formula, space group, system, functional, remark, result, experiment
(100) rutile titanium(IV) oxide surface, P4_2/mnm, d_slab = 6.9 Å, WC, doubtful: it includes the strain energy of another functional's geometry, surface energy 0.9 J/m², "TiO2 (rutile, P42/mnm): mean surface energy = 2.2 J/m² (surface enthalpy)"
(100) tetragonal In4CuLi surface, I422, d_slab = 10.1 Å, DFT (PBE), -, work function 3.7 eV, -
trigonal Zn2Cd3BeS6, P3m1, "substitutional Bi impurity at the Cd site (Bi_Cd) (site 1 of 3), 1 out of 9", DFT (PBEsol), -, substitution energy 2.4 eV, -
sodium lanthanum oxide (NaLaO2), -, "slab model of the (110) surface, about 8 Å thick, with dysprosium in place of the outermost lanthanum", DFT (PBE), -, mean distance to the nearest neighbour 2.254 Å; height between the outermost atoms 6.614 Å; distance from a replaced site to the nearest atom of the rest of the film 2.143 Å, -